Calculated properties

According to HSE06 ΔSCF on r2SCAN geometries, a Ga atom (with a share of the trapped electrons; neighbours O at 1.87, 1.94 and 1.98 Å; nearest metal Ga at 2.43 Å; 1.41 Å from the defect) at an O vacancy (charge 0; the missing O was bonded to 3 Ga; nearest metals Ga at 1.4 Å, Ga at 1.6 Å, Ga at 2.3 Å, Ga at 3.1 Å and Ga at 3.6 Å) in glassy Ga2O3 (remark: not checked against measurements; a learned potential made the glass) has a Ga 2p core-level binding energy shift relative to the Ga average in the defect-free film of -0.03 eV.
According to LAK ΔSCF on r2SCAN geometries, a Ga atom (neighbours O at 1.84, 1.84, 1.84 and 1.85 Å; nearest metal Zn at 2.98 Å; 3.2 Å from the defect) at interstitial H (charge +1; as a hydroxyl; nearest metals In at 2.7 Å, In at 2.8 Å, In at 3.0 Å, Ga at 3.2 Å and Ga at 3.3 Å) in amorphous InGaZnO4 of low density (5.53 g/cm³) (remark: not checked against measurements; a learned potential made the glass; includes a lasting rearrangement of the glass; without the cell's charged background, about 0.2 eV higher per unit of positive charge) has a Ga 2p core-level binding energy shift relative to the Ga average in the defect-free film of 0.07 eV.
At the LAK ΔSCF on r2SCAN geometries level, a Ga atom (neighbours O at 1.81, 1.89, 2.10 and 2.14 Å; H at 1.60 Å; nearest metal Ga at 2.96 Å; 1.6 Å from the defect) at interstitial H (charge -1; as H on metal; nearest metals Ga at 1.6 Å, Zn at 1.8 Å, Ga at 2.9 Å, Ga at 3.2 Å and Zn at 3.2 Å) in gallium zinc oxide (amorphous, 2 Ga per 1 Zn) (remark: not checked against measurements; a learned potential made the glass; usually not the lowest form at this charge; without the cell's charged background, about 0.2 eV higher per unit of positive charge) shows a Ga 2p core-level binding energy shift relative to the Ga average in the defect-free film of -0.34 eV.
According to LAK ΔSCF on r2SCAN geometries, a Ga atom (neighbours O at 1.79, 1.84, 1.84 and 1.89 Å; nearest metal Ga at 2.83 Å) in gallium zinc oxide (amorphous, 5 Ga per 1 Zn) (pristine, quenched model 8) (remark: not checked against measurements; a learned potential made the glass) has a Ga 2p core-level binding energy shift relative to the Ga average in the defect-free film of -0.37 eV.
At the HSE06 ΔSCF on r2SCAN geometries level, a Ga atom (neighbours O at 1.90, 1.90, 1.90 and 1.95 Å; H at 1.72 Å; nearest metal Ga at 2.98 Å; 1.72 Å from the defect) at interstitial H (charge -1; as H on metal; nearest metals Ga at 1.7 Å, In at 1.9 Å, In at 2.9 Å, In at 3.2 Å and Ga at 3.6 Å) in indium gallium oxide (amorphous, 2 In per 1 Ga) (remark: not checked against measurements; a learned potential made the glass; usually not the lowest form at this charge; without the cell's charged background, about 0.2 eV higher per unit of positive charge) shows a Ga 2p core-level binding energy shift relative to the Ga average in the defect-free film of -0.08 eV.
According to LAK ΔSCF on r2SCAN geometries, a Ga atom (neighbours O at 1.83, 1.84 and 1.86 Å; H at 1.54 Å; nearest metal In at 2.94 Å; 1.54 Å from the defect) at an O vacancy with one H 3.4 Å away (charge -1; as H on metal; the missing O was bonded to 2 In, 1 Ga and 1 Zn; the metals nearest to the vacant site are In at 1.9 Å, In at 1.9 Å, In at 2.5 Å, Zn at 2.5 Å and Ga at 3.3 Å) in a-InGaZnO (In:Ga:Zn = 3:1:1) (remark: not checked against measurements; a learned potential made the glass; metals trap two of the electrons, and in HSE06 such forms are almost never as stable as charge +1; without the cell's charged background, about 0.2 eV higher per unit of positive charge) has a Ga 2p core-level binding energy shift relative to the Ga average in the defect-free film of -0.62 eV.
At the PBEsol ΔSCF on HSE06 geometries level, a Ga atom (bonded to 4 N at 1.94 to 1.97 Å; 3.6 Å from the defect's centre; 4.0 Å into the GaN from the interface at the N face (000-1) of GaN) at interstitial H (charge +1; 5.2 Å into the GaN from the interface at the N face (000-1) of GaN) in a stack of slab of GaN with Si3N4-covered polar faces (remark: atoms' shifts narrowly missed their lab check; one small model of the interface) shows a Ga 2p XPS peak shift towards higher binding energy from the mean peak position inside defect-free GaN of 0.47 eV, a ΔE_init(Ga 2p) relative to the mean binding energy inside defect-free GaN of 0.47 eV and a final-state contribution to the Ga 2p binding-energy shift relative to the mean line inside defect-free GaN of 0.00 eV.
According to HSE06 ΔSCF on r2SCAN geometries, the Ga self-interstitial adjacent to an In atom occupying a Ga lattice site (Ga_i–In_Ga) in wurtzite GaN (charge +3, atom: Ga with 4 N at 1.93 to 2.31 Å and 6 Ga at 2.38 to 2.63 Å, part of the defect) (remark: such values missed their lab check, which had only other elements) has a ΔE_B(Ga 2p) relative to the perfect crystal of 2.83 eV.
According to r2SCAN ΔSCF, a Se atom occupying an As lattice site adjacent to a N atom occupying an As lattice site (SeAs–NAs) in zincblende GaAs [No. 216] (charge +1, atom: Ga with 1 N at 2.03 Å, 2 As at 2.48 Å and 1 Se at 2.65 Å, 2.0 Å from the defect) (remark: such values missed their lab check, which had only other elements; one k-point can split like atoms by about 0.3 eV) has a ΔE_B(Ga 2p) relative to the perfect crystal of 0.85 eV, an initial-state component of the gallium 2p XPS chemical shift, referenced to the defect-free host of 0.69 eV and a screening contribution to the Ga 2p binding-energy shift with respect to the pristine crystal of 0.16 eV.
At the r2SCAN ΔSCF level, a Ga atom (neighbours O at 1.88, 1.91, 1.91 and 2.00 Å; H at 1.69 Å; nearest metal Zn at 2.91 Å; 1.69 Å from the defect) at interstitial H (charge -1; as H on metal; nearest metals Ga at 1.7 Å, In at 2.1 Å, In at 2.1 Å, In at 2.9 Å and Ga at 3.2 Å) in a-InGaZnO (In:Ga:Zn = 3:2:1) (remark: not checked against measurements; a learned potential made the glass; usually not the lowest form at this charge; without the cell's charged background, about 0.2 eV higher per unit of positive charge) shows a Ga 2p core-level binding energy shift relative to the Ga average in the defect-free film of -0.14 eV.
At the r2SCAN ΔSCF level, Al on Mg's site next to Ga on Mg's site in MgO [Fm-3m] (charge 0, atom: Ga with 6 O at 2.28 to 2.34 Å and 5 Mg at 2.93 to 2.95 Å, part of the defect) (remark: such values missed their lab check, which had only other elements) shows a Ga 2p XPS chemical shift vs. Ga on the Mg site (q = +1) of -2.35 eV, an initial-state contribution to the Ga 2p core-level shift relative to substitutional Ga on the Mg site in charge state +1 of -1.85 eV and a core-hole screening contribution to the Ga 2p binding-energy shift with respect to substitutional Ga_Mg with charge +1 of -0.50 eV.
According to r2SCAN ΔSCF, a Ga atom (neighbours O at 1.82, 1.82 and 1.94 Å; H at 1.63 Å; nearest metal In at 3.10 Å; 1.63 Å from the defect) at an O vacancy holding one H (charge +1; as H on metal; the missing O was bonded to 1 In and 2 Ga; nearest metals Ga at 1.7 Å, Ga at 2.2 Å, In at 2.3 Å, In at 3.0 Å and Zn at 3.4 Å) in amorphous In-Ga-Zn oxide (In:Ga:Zn = 2:1:1) (remark: not checked against measurements; a learned potential made the glass; without the cell's charged background, about 0.2 eV higher per unit of positive charge) has a Ga 2p core-level binding energy shift relative to the Ga average in the defect-free film of -0.05 eV.